Calculated properties

BLYP run on rhombohedral Zn2GaAl3O8 (space group #166) finished: calculated band gap = 3.8 eV